Crystal, Symmetry, Case, Method, Remark, Result
monoclinic HfO2, P21/c, "interstitial F next to interstitial H, net spin 1 μB at charge +1 and 0 μB at charge 0", HSE, "from an extrapolated curve; such barriers missed their lab check, and real ones can be far lower", Marcus capture barrier (electron capture at charge +1) 1.71 eV
diamond cubic Si, Fd-3m, "Ag on Si's site next to interstitial H, net spin 2 μB at charge 0 and 1 μB at charge -1", HSE, "the spin is unsure; such barriers missed their lab check, and real ones can be far lower", Marcus capture barrier (electron capture at charge 0) 0.10 eV; Marcus capture barrier (hole capture at charge -1) 0.66 eV